Computed values

With PBEsol, we obtain for the band of the scissor of SiH2 bonded to Cl and Si (one mode per cell) at the reacting site after the step SiH2Cl2(g) → SiH2Cl* + Cl* (at two bonded surface atoms (bare Si and bare Si)) on otherwise H-terminated Si(110) (1.3 nm² cell) (remark: the product may have lower forms) a harmonic vibrational frequency of 861 cm^-1.
With r²SCAN+rVV10, we obtain for the band of the skeletal bend at CH bonded to two C and Hf (mixed with the bend of CH bonded to two C and Hf; 2 modes per cell) at the reacting site after the step N-H* + Hf(MeCp)2Me(OMe) → N-Hf(MeCp)2(OMe)* + CH4 on β-Si3N4(0001) with 6.0 NH2/nm² and 6.0 NH/nm² (1.5 nm² cell) (remark: such values missed their lab check in r2SCAN+rVV10; the product may have lower forms) an intensity-weighted mean harmonic frequency of 868 cm^-1.
With r²SCAN+rVV10, we obtain for a gain peak (mostly the umbrella of CH3 bonded to N) in the infrared difference spectrum (after less before, reacting groups only, field normal to the surface, 20 cm-1 line width) of the step Ge-H* + Hf(NMe2)4 → Ge-Hf(NMe2)3* + HNMe2 on H/Ge(100)-(2×1) at 1 ML coverage (one H on each dimerized Ge) (1.3 nm² cell) (remark: the product may have lower forms) a harmonic vibrational frequency of 1459 cm^-1.
With r²SCAN+rVV10, we obtain for a gain peak (mostly the Ge-H stretch of GeH bonded to two Ge and Si) in the infrared difference spectrum (after less before, reacting groups only, field normal to the surface, 20 cm-1 line width) of the step Si-H* + Hf(NMe2)4 → Si-Hf(NMe2)3* + HNMe2 on Si0.5Ge0.5(100)-(2×1):H (one H bonded to each dimer atom) (1.2 nm² cell) (remark: one random arrangement of the alloy; the product may have lower forms) a harmonic vibrational frequency of 2020 cm^-1.
Calculations on the band of the rock of CH2 bonded to C and N (mixed with the rock of CH3 bonded to C; the lower in wavenumber of 2 such; one mode per cell) at the reacting site after the step N-H* + Hf(NEtMe)4 → N-Hf(NEtMe)3* + HNEtMe on α-cristobalite SiO2(101) with 4.9 NH2 per nm² (1.6 nm² cell) with r²SCAN+rVV10 (remark: such values missed their lab check in r2SCAN+rVV10; one of several forms of this termination; the product may have lower forms) yield a harmonic vibrational frequency of 808 cm^-1 and a harmonic frequency of the deuterated isotopologue (D replacing H) of 592 cm^-1.
With r²SCAN, we obtain for C on Al's site next to a vacancy of Al in alpha-Al2O3 [R-3c] (charge -2, C3 symmetry, local vibrational mode: the highest of 2, 2-fold degenerate) (remark: its lab check passed, but had no case like this) a harmonic frequency of 1473 cm^-1, a harmonic vibrational wavenumber (fewer displacements, as in the comparison of functionals) of 1475 cm^-1 and a harmonic vibrational wavenumber after ¹²C → ¹³C isotopic substitution of the defect's C of 1430 cm^-1.
With r²SCAN, we obtain for a vacancy–H defect pair (V_O–H_i) in ordered Hf0.5Zr0.5O2 [Pc, #7] (polar orthorhombic phase, Hf and Zr in alternate (001) planes, charge +1, at a 3-fold site of O, C1 symmetry, local vibrational mode: the 3rd highest of 3) (remark: the H fills the vacancy; the structure may be metastable in r2SCAN; may lie within the host's longitudinal optical band) a harmonic frequency of 809 cm^-1.
Calculations on N on O's site next to Zn on In's site in bixbyite In2O3 [Ia-3] (charge +1, C1 symmetry, local vibrational mode: the only one, mainly a stretch of O-N) with RPBE at r²SCAN's lattice (remark: its lab check passed, but had no case like this) yield a harmonic frequency of 971 cm^-1.
With RPBE at r²SCAN's lattice, we obtain for substitutional N on the O site (N_O) in baddeleyite (zirconia) (charge +4, at a 3-fold site of O, C1 symmetry, local vibrational mode: the highest of 2) (remark: its lab check passed, but had no case like this) a harmonic frequency of 1086 cm^-1.
With PBEsol at r²SCAN's lattice, we obtain for a N–H defect pair (N_O–H_i) in cubic scandium oxide [Ia-3, #206] (charge 0, C1 symmetry, local vibrational mode: the highest of 2, mainly a stretch of N-H) a harmonic frequency of 3139 cm^-1.
Calculations on N on O's site in HfSiO4 [I41/amd] (charge -1, Cs symmetry, local vibrational mode: the 2nd highest of 2, in a phonon gap) with RPBE at r²SCAN's lattice (remark: its lab check passed, but had no case like this; may lie within the host's longitudinal optical band) yield a harmonic frequency of 688 cm^-1.
Calculations on a Cl–H defect pair (Cl_S–H_i) in 2H-molybdenum disulfide [P63/mmc, #194] (2H polytype, at the measured lattice, charge 0, Cs symmetry, local vibrational mode: the 5th highest of 5, mostly of atoms other than the defect's H, in a phonon gap) with r²SCAN (remark: its lab check passed, but had no case like this) yield a harmonic frequency of 249 cm^-1.
Calculations on gaseous ZrOF2⁺ (doublet, cation of: difluorooxozirconium) with ωB97X-D3(BJ) yield a harmonic vibrational wavenumber (mode 1 of 6, in increasing order) of 107 cm^-1, a harmonic vibrational wavenumber (mode 2 of 6, in increasing order) of 166 cm^-1, a harmonic vibrational wavenumber (mode 3 of 6, in increasing order) of 171 cm^-1, a harmonic vibrational wavenumber (mode 4 of 6, in increasing order) of 731 cm^-1, a harmonic vibrational wavenumber (mode 5 of 6, in increasing order) of 755 cm^-1 and a harmonic vibrational wavenumber (mode 6 of 6, in increasing order) of 762 cm^-1.
Calculations on the band of the O-H stretch of OH bonded to three Zn (2 modes per cell) at the reacting site before the step O-H* + SiMe3(NMe2) → O-SiMe3* + HNMe2 on hydroxylated wz-ZnO(0001) with 5.6 OH per nm² in bridging positions (1.1 nm² cell) with rev-vdW-DF2 (remark: such values missed their lab check in r2SCAN+rVV10; the slab has an unscreened polarization field) yield an intensity-weighted mean harmonic frequency of 3667 cm^-1.
Calculations on an O–O defect pair (O_C–O_i) in 4H-silicon carbide (4H polytype, charge 0, C1 but nearly Cs symmetry, local vibrational mode: the 3rd highest of 3, mostly of atoms other than the defect's O and O, in a phonon gap) with r²SCAN (remark: its lab check passed, but had no case like this) yield a harmonic frequency of 649 cm^-1 and an ω_harm (¹⁸O substituted for ¹⁶O at both defect O atoms) of 648 cm^-1.
With ωB97X-D3(BJ), we obtain for gaseous CuO2⁻ (triplet, anion of: copper dioxide) a harmonic vibrational wavenumber (mode 1 of 4, in increasing order) of 190 cm^-1, a harmonic vibrational wavenumber (mode 2 of 4, in increasing order) of 190 cm^-1, a harmonic vibrational wavenumber (mode 3 of 4, in increasing order) of 518 cm^-1 and a harmonic vibrational wavenumber (mode 4 of 4, in increasing order) of 678 cm^-1.
Calculations on an O–O defect pair (O_i–O_i) in m-hafnium oxide (charge +1, at a 3-fold site of O, C1 symmetry, local vibrational mode: the 2nd highest of 2) with HSE06 at r²SCAN's lattice (remark: its lab check passed, but had no case like this) yield a harmonic frequency of 1000 cm^-1.
With r²SCAN+rVV10, we obtain for the band of the bend of CH bonded to two C (mixed with the C-C stretch of CH bonded to two C; bend of CH bonded to two C and Cu; the 4th highest in wavenumber of 8 such; one mode per cell) at the reacting site after the step aniline → NHPh* + H* (aniline dissociates at a bond to H) on bare Cu(111) surface (0.9 nm² cell) (remark: such values missed their lab check in r2SCAN+rVV10; the product may have lower forms) a harmonic vibrational frequency of 1075 cm^-1.
With ωB97X-D3(BJ), we obtain for gaseous GeHI⁺ (doublet, cation of: iodogermylene) a harmonic vibrational wavenumber (mode 1 of 3, in increasing order) of 308 cm^-1, a harmonic vibrational wavenumber (mode 2 of 3, in increasing order) of 532 cm^-1 and a harmonic vibrational wavenumber (mode 3 of 3, in increasing order) of 2001 cm^-1.
Calculations on the band of the up-and-down vibration of H bonded to three Co (mixed with the in-plane vibration of H bonded to three Co; 16 modes per cell) on Co(0001), with a full layer of H in fcc hollows (0.8 nm² cell) with rev-vdW-DF2 (remark: such values missed their lab check in r2SCAN+rVV10) yield an intensity-weighted mean harmonic frequency of 1210 cm^-1.
With PBEsol, we obtain for the band of the symmetric Ru-N stretch of NH bonded to N and two Ru (mixed with the skeletal bend at NH bonded to N and two Ru; skeletal bend at Ru bonded to N and 9 Ru; one mode per cell) at the reacting site after the step N2H4 → NHNH2* + H* (N2H4 dissociates at a bond to H) on bare Ru(0001) surface (1.0 nm² cell) (remark: such values missed their lab check in r2SCAN+rVV10; the product may have lower forms) a harmonic vibrational frequency of 510 cm^-1.
With PBEsol at r²SCAN's lattice, we obtain for a F–N defect pair (F_O–N_O) in sinoite (disilicon dinitride oxide) (charge 0, Cs symmetry, local vibrational mode: the highest of 2, an asymmetric Si-N-Si stretch) (remark: its lab check passed, but had no case like this) a harmonic frequency of 1289 cm^-1.
Calculations on the band of the bend of OH bonded to Ga and In (the highest in wavenumber of 3 such; one mode per cell) on amorphous InGaZnO4 with 6.9 OH per nm² (1.2 nm² cell) with PBEsol (remark: such values missed their lab check in r2SCAN+rVV10; one small patch, and a learned potential made the glass) yield a harmonic vibrational frequency of 1073 cm^-1.
Calculations on a Cd–H defect pair (Cd_Ga–H_i) in gallium phosphide (charge 0, C3v symmetry, local vibrational mode: the 2nd highest of 4, a bend or wag of H across its bond to P, 2-fold degenerate) with r²SCAN yield a harmonic frequency of 434 cm^-1 and a harmonic frequency calculated in the 64-atom host supercell with one k-point of 413 cm^-1.